compound, symmetry, case, method, remark, E_vac − E_CBM [eV], experiment
(0001)-oriented A-type yttrium oxide surface, P-3m1, slab thickness = 5.9 Å, WC, -, 2.5, Y2O3 (Ia-3): electron affinity 1.84 eV
WSSe, P-3m1, "two-dimensional structure, 3-layer-thick film", LDA+SOC, doubtful, 3.9, -
(1 1 0)-oriented K2HgO2 surface, I4/mmm, slab thickness = 8.3 Å, BLYP, -, 1.5, -
InSb3Se3Te3, Cm, "two-dimensional structure, 1-layer slab", r2SCAN+D4, doubtful, 4.8, -